DFT results

r²SCAN gives hexagonal GaFeMn (P63/mmc) a magnetic polarization J of 1.75 T and a DOS spin polarization at EF of 70 %.

r²SCAN+rVV10 predicts that orthorhombic HgAg2SI2 (Cmc21) has a calculated minimum direct band gap with spin-orbit coupling of 1.62 eV.

r²SCAN gives monoclinic Sc4SiPTe2 (P2/m) a C46 of 15.1 GPa.

r²SCAN predicts that triclinic BaCa2OsO8 (P-1) has an energy separation between the two highest valence bands of 0.68 eV.

r²SCAN predicts that orthorhombic FeY3B7 (Cmcm) has a bulk modulus K of 169 GPa.

HSE06 gives orthorhombic UPb2SrO8 (Cmmm) a calculated VBM–CBM gap of 2.2 eV.

r²SCAN gives rhombohedral NpTmO4 (R-3m) (remark: 4f levels left out) an energy above hull (E_hull) of 0.0 meV atom⁻¹, a theoretical density of 10.53 g/cc and a net magnetisation without the 4f contribution of 2 μB per formula unit.

r²SCAN predicts that tetragonal Bi4Ni4Zr2Hf (I-42m) has a K/μ of 1.80, a longitudinal wave velocity of 4.25 km/s, a transverse wave speed cT of 2.40 km/s, a Debye sound velocity vD of 2.67 km/s, a TD of 287 K and a minimum lattice thermal conductivity κ_min of 0.66 W m⁻¹ K⁻¹.

r²SCAN+U+rVV10 predicts that cubic MnCaCs2Cl6 (Fm-3m) has an electric field gradient Vzz at Cs of 0.00 ×10²¹ V/m², an electric field gradient Vzz at Ca of 0.00 ×10²¹ V/m², an electric field gradient Vzz at Mn of 0.00 ×10²¹ V/m², an electric field gradient Vzz at Cl of 6.64 ×10²¹ V/m², an asymmetry parameter of the electric field gradient at Cl of 0.00 and an abs(CQ) for Cl of 13.1 MHz.

r²SCAN gives tetragonal Ag4RuLa5 (P4/mmm) (remark: metallic, and in good metals electrons carry most of the heat) a K/μ of 4.85, a longitudinal wave velocity of 3.09 km/s, a transverse wave speed cT of 1.24 km/s, a Debye sound velocity vD of 1.41 km/s, a TD of 140 K and a minimum lattice thermal conductivity κ_min of 0.35 W m⁻¹ K⁻¹.

r²SCAN predicts that PtCu2Au (P4/mmm) has an enthalpy of formation of -0.1 eV per atom.

r²SCAN gives orthorhombic Au2SrSi (Cmcm) a Sr 4d contribution to N(EF) in states per eV per Sr atom of 0.40, an Au 5d contribution to N(EF) in states per eV per Au atom of 0.075 and a Si 3p contribution to N(EF) in states per eV per Si atom of 0.41.

r²SCAN+rVV10 predicts that triclinic C16H16N6O12 (P-1) has a 2p orbital population per C atom (occupied states) of 2.6, an occupied C 2p band center relative to the valence band maximum of -4.84 eV, a 1s orbital population per H atom (occupied states) of 0.6, an occupied H 1s band center relative to the valence band maximum of -5.87 eV, a 2p orbital population per O atom (occupied states) of 4.5 and an occupied O 2p band center relative to the valence band maximum of -3.05 eV.

r²SCAN+U+rVV10 predicts that cubic VNaK2Cl6 (Fm-3m) has an enthalpy of formation of -1.9 eV per atom.

r²SCAN+rVV10 predicts that tetragonal Ba5Sb2OS (P4/mmm) has an n-type DOS effective mass of 0.34 m0, a 300 K effective density of conduction-band states NC of 5.1e+18 cm⁻³, an energy separation to the next conduction band of 0.34 eV, a hole effective mass mh* of 0.36 m0, a hole density-of-states effective mass of 0.85 m0 and a VB effective density of states at 300 K of 2e+19 cm⁻³.

r²SCAN predicts that tetragonal Al8Fe4Hf (I4/mmm) has a magnetic polarization J of 0.40 T and a DOS spin polarization at EF of -12 %.